DFT results

Within r2SCAN+U, the Ti 2p3/2 core level of cubic LaTiO3 in Pm-3m, No. 221 is found to have a binding energy from the Fermi level of 456.09 eV.

Within DFT-r2SCAN, the Al 2p core level of Al1 N4 Ta3 in Pm-3m, No. 221 (reference: aluminium, in space group 225) is found to have a binding energy from the Fermi level of 74.93 eV, a binding energy shift of 2.23 eV, an initial state part of the shift of 2.82 eV and a screening part of the shift of -0.58 eV.

Within DFT-r2SCAN, the As 3d core level of Ag2 As2 Pd3 in C2/m, No. 12 (reference: arsenic, in space group 166) is found to have a binding energy from the Fermi level of 41.00 eV, a binding energy shift of -0.70 eV, an initial state part of the shift of -0.28 eV and a screening part of the shift of -0.42 eV.

Within DFT-r2SCAN, the Au 4f core level of Au1 Mg2 in Pnma, No. 62 (reference: gold, in space group 225) is found to have a binding energy from the Fermi level of 84.92 eV, a binding energy shift of 0.92 eV, an initial state part of the shift of 0.85 eV and a screening part of the shift of 0.07 eV.

The Mn 2p core level of Cu3Au-type MnNi3 (reference: ferromagnetic MnP, in space group 62) was studied in DFT-r2SCAN, where its binding energy from the Fermi level equals 638.48 eV, its binding energy shift equals -0.22 eV, its initial state part of the shift equals -1.08 eV and its screening part of the shift equals 0.87 eV.

Within DFT-r2SCAN, the Ti 2p core level of D019 Ti3Ga (reference: titanium, in space group 194) is found to have a binding energy from the Fermi level of 453.42 eV, a binding energy shift of -0.38 eV, an initial state part of the shift of -0.36 eV and a screening part of the shift of -0.01 eV.

The Sc 2p3/2 core level of Sc2Ni4Al3 in Cmce was studied in DFT-HSE06, where its binding energy from the Fermi level equals 398.40 eV.

The V 2p core level of Sn1 V3 in Pm-3n, No. 223 (reference: vanadium, in space group 229) was studied in DFT-r2SCAN, where its binding energy from the Fermi level equals 511.99 eV, its binding energy shift equals -0.11 eV, its initial state part of the shift equals 0.15 eV and its screening part of the shift equals -0.26 eV.